DFT results

We ran r2SCAN meta-GGA on a Zn atom (bonded to 4 O; 2.47 Å from the defect) at interstitial H (charge +1; as a hydroxyl; nearest metals Zn at 2.5 Å, In at 2.8 Å, In at 2.8 Å, Ga at 3.0 Å and In at 3.1 Å) in a-InGaZnO4 (cooling rate 270 K/ps) (remark: such values missed their lab check; a learned potential made the glass; the sign means little, as η is near 1) and found that its quadrupole coupling C_Q of ⁶⁷Zn is -20.4 MHz and its field-gradient asymmetry η is 0.98.
When the etch step *MoI2 + *I → MoI3(g) (the Mo is an adatom, and takes I from the terrace) on Mo(110) with 0.9 I/nm² on the terrace (A = 1.12 nm² per surface cell) is calculated with rev-vdW-DF2//r²SCAN+rVV10 (remark: not checked against measurements), the reaction energy (to the adsorbed products, before desorption) is 0.31 eV.
We ran r²SCAN+rVV10 on the band of the antisymmetric Si-H stretch of SiH3 bonded to O (one mode per cell) at the reacting site after the step Hf-O-H* + SiH3(NiPr2) → Hf-O-SiH3* + HNiPr2 (earlier: HfCl4 binds at O-H and loses Cl as HCl, then H2O replaces the grafted group's Cl with OH, releasing HCl (three times)) on low-cristobalite SiO2(101) (single-silanol coverage: 4.9 nm⁻²) (A_cell = 1.6 nm²) (remark: such values missed their lab check in r2SCAN+rVV10; the product may have lower forms) and found that its harmonic wavenumber is 2215 cm-1, its anharmonic wavenumber (Morse estimate) is 2138 cm-1 and its harmonic wavenumber with D in place of H is 1601 cm-1.
When the reaction CCH2CHCH(O)CHC* → CHCH(O)CHC* + CH2C* on Ru(0001) is calculated with harmonic transition-state theory on rev-vdW-DF2 (remark: this method missed its lab check on barriers), the log10 of the forward rate constant in s⁻¹ (200 °C) is 6.2, the log10 of the forward rate constant in s⁻¹ (300 °C) is 7.4, the log10 of the forward rate constant in s⁻¹ (400 °C) is 8.3 and the log10 of the backward rate constant in s⁻¹ (300 °C, per site at unit coverages) is 6.3.
When an O atom (in ClMoO2; bonded to Mo; one of 2 alike) of the adsorbed product of the step Si-H* + MoO2Cl2 → Si-MoO2Cl* + HCl on Si(100)-(2×1) with the dangling bond of every dimer atom saturated by one H (areal coverage of 0.85 per square nanometer) is calculated with r²SCAN ΔSCF on r²SCAN+rVV10 geometries (remark: not checked against measurements; the product may have lower forms; less sure, as electrons probably drifted into a level that the hole pulls down), the core-level O 1s binding-energy shift (relative to O bonded to Mo in gaseous MoO2Cl2) is -3.23 eV and the final-state (screening) part of the O 1s shift (relative to O bonded to Mo in gaseous MoO2Cl2) is -2.42 eV.
When a surface O atom (bonded to 3 Hf; 1.0 Å below the surface's top heavy atom; one of 6 alike) of bare monoclinic HfO2(-111) is calculated with PBEsol ΔSCF on r²SCAN+rVV10 geometries (remark: its lab check passed, but had no case like this), the core-level O 1s binding energy (from the vacuum level, calibrated to one measured line) is 535.23 eV and the core-level O 1s binding-energy shift (relative to the substrate's own line) is -0.42 eV.
We ran r2SCAN meta-GGA on a V_Si-V_Si pair in 4H-SiC in P6_3mc, No. 186 (Si(h)–Si(h) pair, M = 6 μB (q = -2), M = 5 μB (q = -3), metastable at q = -2) (remark: the same atoms are lower as another defect; the spin is unsure; the pair isn't bound at some charges) and found that its mass-weighted displacement ΔQ between the charge states (-2/-3) is 0.65 amu^½ Å and its largest displacement of an atom between the charge states (-2/-3) is 0.06 Å.
When an O atom (neighbours Zn at 1.90 Å (which has 4 O), Zn at 1.99 Å (4 O), Zn at 2.01 Å (4 O), Zn at 2.05 Å (4 O); 2.31 Å from the defect) at interstitial H (charge -1; as H on metal; nearest metals Zn at 1.8 Å, In at 1.9 Å, Zn at 2.0 Å, Zn at 3.0 Å and In at 3.1 Å) in amorphous In-Zn oxide (In:Zn = 1:1) is calculated with LAK ΔSCF on r²SCAN geometries (remark: not checked against measurements; a learned potential made the glass; it may ionize in a larger cell; usually not the lowest form at this charge; without the cell's charged background, about 0.2 eV higher per unit of positive charge), the core-level O 1s binding-energy shift (relative to its element's mean in the defect-free film) is -0.32 eV.